First-principles data

## ClNNa2 (P-6m2)
GGA-PBE results
formation energy per atom: -0.8 eV per atom

## Ge4SSe3 (Pm), +1.2% (001) biaxial strain
HSE06@PBE results
calculated lowest direct band-gap energy E_dir: 1.529 eV